With GLLB-SC, we obtain for KTaO3 (space group Cmcm) a calculated energy band gap of 6.8 eV. As measured, KTaO3 (perovskite) has a band gap of 3.5 eV (indirect).
With vdW-DF-C09, we obtain for Ta2WMo2C5 (space group P3m1) (+1% biaxial strain in the (0001) plane) an electronic density of states near the Fermi level (within about 0.2 eV) of 0.408 states/eV per atom.
With PET-OMat-S (machine-learned potential), we obtain for PdAg4Cd2In (space group R-3m) an average volume per atom of 19 Å3/atom.
Calculations on HfTa2WC4 (space group R3m) with PET-MAD-S 1.6 (machine-learned potential) yield a bulk modulus B0 of 262 GPa.